Computed values

When Cd4S2TeSe [#1] is calculated with SevenNet-0 (machine-learned potential), the Hill shear modulus is 11.66 GPa, the Young's modulus (Voigt–Reuss–Hill average) is 32.01 GPa, the maximum zone-centre phonon frequency ω_max of the modelled cell is 241.4 1/cm, the relative energy taking the Pm atomic ordering with 46% unlike-species pairs as zero is 3.922 meV/atom, the Poisson's ratio (Hill) is 0.372 and the speed of sound (longitudinal, polycrystalline) is 3.361 km s⁻¹.